Simulation summary

With r2SCAN+rVV10, we obtain for the reaction Hf(MeCp)2Me(OMe) → Hf(MeCp)2(OMe)* + Me* (Hf(MeCp)2Me(OMe) = methoxo(methyl)bis(methylcyclopentadienyl)hafnium) on pristine W(110) (1.13 nm² supercell) (remark: crowded by its periodic images; the saddle may be that of another motion) a Hf-C distance at the transition state (a bond that the reaction breaks) of 2.67 Å and a lower bound on the transition state's imaginary frequency of 50 cm-1.
With r2SCAN+rVV10, we obtain for the reaction HfCp(NMe2)3 → Hf(NMe2)3* + C5H5* (HfCp(NMe2)3 = (cyclopentadienyl)tris(dimethylamido)hafnium) on pristine C54-TiSi2(001) (1.57 nm² supercell) (remark: the slab has a lower form) a Hf-C distance at the transition state (a bond that the reaction breaks, shortest of 5) of 2.72 Å, a Hf-C distance at the transition state (a bond that the reaction breaks, longest of 5) of 4.77 Å and a lower bound on the transition state's imaginary frequency of 59 cm-1.